DFT (r2SCAN) gives As in place of Si at the interface of SiO2 on Si(111), abrupt model (0.65×10¹⁴ per cm²) (remark: includes band bending; an idealized interface; this method failed its lab check) a ΔV_dopant (electron energy, SiO2 − Si) of -0.53 eV.
r²SCAN+rVV10 predicts that Sb(0001) on TiSi2(010) (C49 structure) has a W_sep of 0.98 J m-2, a work of adhesion W_ad (at most 2γ_metal) of 0.60 J m-2, a Young's contact angle of 0 deg and a film–substrate separation of 2.12 angstrom.
r²SCAN+rVV10 gives Fm-3m Cs2TeCl6(110) on Fddd Sc2Se3(001) a W_sep of 0.34 J m-2, a minimum distance across the interface d_min of 2.71 angstrom and an interfacial dipole of -1.02 eV.
r²SCAN+rVV10 predicts that hexagonal La (0001) grown on Sb (0001) has a W_sep of 1.36 J m-2, a minimum distance across the interface d_min of 3.05 angstrom and a contact potential difference Φ(La) − Φ(Sb) of -0.85 eV.
r²SCAN with HSE06's opening gives amorphous SiO2/largely crystalline HfO2 with a layer of Sc-Y oxide containing 50% Sc and 50% Y (remark: a learned potential made the glass) a calculated slab band gap of 5.039 eV.
r²SCAN+rVV10 predicts that tetragonal MoO2 (101) grown on Ta3N5 (110) (remark: this method failed a lab check: work of separation) has a W_sep of 1.84 J m-2.
r²SCAN+rVV10 predicts that W (110)/YF3 (111) has a film–substrate separation of 2.09 angstrom.
r²SCAN with HSE06 band edges predicts that the NbAu2/BAs (110) interface (remark: this method failed its lab check) has an electron Schottky barrier of 1.25 eV and a hole Schottky barrier of 0.51 eV.
r²SCAN+rVV10 gives Hf (10-11) grown on Cu3NbSe4 (110) a minimum distance across the interface d_min of 2.57 angstrom and an interfacial dipole of -1.41 eV.
a dielectric-dependent hybrid with spin–orbit coupling predicts that the interface of BaSnxTi1−xO3 (x = 0.5) with BaSnO3 on a (001) BaSnO3 substrate has an E_v(BaSn0.5Ti0.5O3) - E_v(BaSnO3) of 0.345 eV, a calculated bandgap of BaSn0.5Ti0.5O3 of 4.557 eV and a calculated bandgap of BaSnO3 of 3.031 eV.
r²SCAN+rVV10 with HSE06 band edges gives Ir (111)/Sc2Si2O7 (110) an electron Schottky barrier of 2.46 eV.
r²SCAN+rVV10 gives HfN (100) grown on ZnSb (010) a minimum distance across the interface d_min of 2.88 angstrom and an interfacial dipole of -2.44 eV.